Calculated properties

When CdSc₂O₄ (Fd3̄m) (at 4 GPa) is calculated with hybrid DFT (HSE06), the volume per atom is 13 A^3/atom.

When Ta8Hg (I4/mmm) (+2.4% uniaxial strain along [110]) is calculated with DFT-PBEsol, the D(E) averaged from about 0.2 eV below to about 0.2 eV above EF is 0.856 states/eV per atom, the strain-induced change in total energy is 6.373 meV per atom and the applied uniaxial stress (σ > 0 for tension) is 4.828 GPa.

We ran DFT-PBEsol on Ta₂NbMo₃ (I4/mmm) (biaxially strained by -0.75% in the (001) plane) and found that its D(E) averaged from about 0.4 eV below to about 0.4 eV above EF is 0.710 states/eV per atom, its strain-induced change in total energy is 2.775 meV per atom and its average in-plane stress (tensile positive) is -3.490 GPa.

When Si₂SO₃ (P1) (ordered, space group P1, 42% unlike pairs) is calculated with DSH, the calculated E_gap is 7.5 eV.

When YCuZnIn₂ (I4mm) is calculated with DFT (LDA), the D(E) averaged from about 0.2 eV below to about 0.2 eV above EF is 0.431 states/eV per atom.

When Hf5Ag3 (P4/mmm) (on the lattice of Hf5Zn3) is calculated with DFT (r2SCAN), the calculated E_gap is 0.0 eV.

When InGa₂Al₃As₆ (P3m1) (ε_[112̄0] = +0.8%, uniaxial) is calculated with optB86b-vdW, the calculated min. direct gap is 0.510 eV.

We ran B1WC on Cs2PbTe2 (Ibam) (-1.2% biaxial strain in the (001) plane) and found that its calculated min. direct gap is 2.317 eV.

When ordered Sc₀.₂Al₀.₄Ga₀.₄N (Imm2) (ordered, space group Imm2, 40% unlike pairs) is calculated with DFT-PBEsol (remark: doubtful: it relaxed to a cell whose proportions differ from the given one's by over 8%), the volume per atom is 12 A^3/atom.

We ran HSEsol on BeHgZn₂Se₄ (R3m) and found that its calculated min. direct gap is 1.208 eV.

When MnCu₄Al₅ (P4/mmm) (biaxially strained by -2.25% in the (100) plane) is calculated with GAM, the D(E) averaged from about 0.2 eV below to about 0.2 eV above EF is 0.343 states/eV per atom, the spin polarization near the Fermi level is -14.06 % and the largest on-site spin moment is 2.527 μB.

We ran DFT-PBEsol on Co₂NiAl (Fm3̄m) (under uniaxial strain of +1.6% in the [111] direction, other dimensions fixed) and found that its calculated E_gap is 0.0 eV.